Simulation summary

Within PBEsol with a finer k-mesh on r2SCAN+rVV10 geometries, a polar orthorhombic Hf0.5Zr0.5O2(111) thin film (space group Pca2_1) with platinum (111) top and bottom electrodes shorted together (6 cation planes thick, ordered alloy, fcc Pt strained to fit the film, abrupt single-domain model, polarization counted from cubic fluorite, polarized from bottom to top, with one O vacancy just above cation plane 5 from the bottom (by its place in the cubic fluorite), on a site that is threefold in the bulk, one per 45 Å², neutral cell) (remark: not checked against measurements; an electrode reconstructed; the vacancy moved to another sort of site, and these values are for that one) is found to have an uncorrected vacancy formation energy referenced to O2 at 0 K of 2.97 eV.